Calculated properties

HfAgZn in P-62m, neutral Ag vacancy (next to 2 Ag, 3 Hf and 6 Zn), 27-atom cell
functional: r2SCAN+SOC
electronic density of states near the Fermi level (within about 0.4 eV): 0.622 states/eV per atom

Ca2CrNbO6 in P21/c, (010) surface, 8.2 Å film
functional: HSE12
remark: not the ground state
maximum spin magnetic moment on a single atom: 2.594 Bohr magnetons

MgW2O6 in Pmn21, orthorhombic, Sr substituting for Mg, substituted fraction x = 1/4
functional: r2SCAN meta-GGA
a-axis lattice constant: 7.651 Å
b lattice parameter: 5.312 Å
c: 5.302 Å
⟨d⟩ from the doped site to its 6 NNs: 2.511 Å
change in average atomic volume: 4.259 %

Pb3Sn2Se5, (010)-oriented film, ≈9-Å-thick layer, film plane {100} in the underlying cubic frame, outermost Sn exchanged for Zn
functional: HSE06 hybrid DFT
E_vac − E_CBM: 4.03 eV

holmium oxide (Ho2O3) in P-3m1, trigonal
functional: HSE06 hybrid DFT
remark: not the ground state
calculated E_gap: 5.64 eV
expt.: Ho2O3 (Ia-3): band gap = 5.3 eV

PdCo2Ge2 in P4/mbm, (101) surface, 8.8 Å film
functional: optB88-vdW
electronic density of states near the Fermi level (within about 0.2 eV): 0.830 states/eV per atom
DOS spin polarization near EF: -23.03 %
maximum spin magnetic moment on a single atom: 1.285 Bohr magnetons

VNi7 in Fm-3m, cubic, neutral vanadium antisite on the Ni site (next to 12 Ni), periodic cell with 32 atoms
functional: r2SCAN meta-GGA
electronic density of states near the Fermi level (within about 0.4 eV): 1.050 states/eV per atom
DOS spin polarization near EF: -39.73 %
total spin magnetic moment of the cell: 4.464 Bohr magnetons
maximum spin magnetic moment on a single atom: 0.822 Bohr magnetons

L12 NbRu3, Mn substituting for Nb, substituted fraction x = 1/8
functional: r2SCAN meta-GGA
remark: doubtful
total spin magnetic moment of the cell: 1.711 Bohr magnetons

NbWMo2Si2Ge6 in Imm2, orthorhombic
functional: SevenNet-l3i5 (machine-learned potential)
θD from elastic constants: 408.2 K

Ba2Si in Pnma, (001) surface, 19.9 Å film
functional: DFT (PBEsol)
E_vac − E_CBM: 2.00 eV

CsBeCl3 in C2/m, monoclinic
functional: r2SCAN+D3(BJ)
remark: doubtful: it includes the strain energy of another functional's geometry
ΔHf: -2.01 eV/atom

RbTl2NbSe4 in I-42m, tetragonal
functional: HLE16
strong optical absorption onset E_onset at 10 μm⁻¹: 2.307 eV
optical reflectance for 589 nm light: 26.37 %
refractive index at a wavelength of 589 nm: 3.111
optical constant k at λ = 589 nm: 0.019
refractive index at a wavelength of 193 nm: 1.308
optical constant k at λ = 193 nm: 1.353

CoPd3 (11-20) surface in R-3m, rhombohedral, 6.7-Å-thick slab
functional: DFT (PBEsol)
surface energy: 2.00 J/m^2

ScMnRh2 in Fm-3m, cubic
functional: DFT (PBEsol)
remark: without LO-TO splitting
ω_max(Γ): 246 cm^-1

Hf4InC2Sb, (11-20) film, about 8 Å thick (on the ordered crystal's own axes)
functional: N12
workfunction: 3.36 eV

TiRh2Ge in I4/mmm
functional: r2SCAN meta-GGA
calculated E_gap: 0.00 eV